compound  space group  case  method  remark  result
EuMnSbF  Pmmn  at 3 GPa  SOGGA11-X  -  calculated min. direct gap 2.795 eV; highest spin magnetic moment among all atomic sites 6.752 Bohr magnetons
GaAlB₂N₄  Cm  (100) biaxial strain, ε = -2.4%  DFT-HSE06  -  calculated min. direct gap 5.396 eV
Cu₂InGaSe₂S₂  Fmm2  -2.25% [010] uniaxial strain, lateral dimensions fixed  DFT-r2SCAN  without LO-TO splitting  highest phonon wavenumber at q = 0 (without LO–TO splitting) 337 cm-1
NiSe₆I₂  P1̄  -  rVV10  -  bulk modulus B 22 GPa
Ba4Te3S  Pm-3m  -  WC  -  calculated energy band gap 1.64 eV
LaNiGa  P4/nmm  -  DFT (LDA)  -  calculated energy band gap 0.00 eV
ordered Sr₀.₅Ca₀.₅Br₂  Cmmm  -  PET-MAD-S 1.6 (machine-learned potential)  -  atomic volume 36.5 Å^3/atom
ZrTa₂C  P6₃/mmc  with the lattice vectors of ZrW₂C  r²SCAN+SOC  -  DOS near EF (about ±0.2 eV) 0.772 states/eV per atom
CaHgNi₄  F4̄3m  -  HSEsol  -  calculated energy band gap 0.00 eV
CaMoN2  P63/mmc  -  PET-MAD-S 1.6+D3(BJ) (machine-learned potential)  -  elastic constant C44 163.3 GPa; VRH Poisson's ratio 0.210; isotropic aggregate VP 8.449 km/s; transverse elastic wave velocity in the polycrystal 5.119 km/s; elastic Debye temperature θD 754.7 K
Rb₂H₂Se  C2/c  -  DFT (LDA)  without LO-TO splitting  highest phonon wavenumber at q = 0 (without LO–TO splitting) 3731 cm-1
monoclinic SrC₂  -  -  DFT-r2SCAN  -  elastic Debye temperature θD 280.6 K
scheelite-type CaWO₄  -  uniaxial strain ε = +1% along [001]  DFT-r2SCAN  -  total energy per atom referenced to zero strain 0.447 meV per atom; uniaxial stress (tension positive) 1.097 GPa
K₆OSI₂  Fm3̄m  -  SCAN+rVV10  -  calculated energy band gap 1.76 eV
Cs2MoOCl5  I4mm  -  DFT-PBEsol  -  E_f -1.68 eV per atom
Sc₆Bi₃TeSe₂  C2/m  -  SevenNet-0 (machine-learned potential)  -  bulk modulus B 73 GPa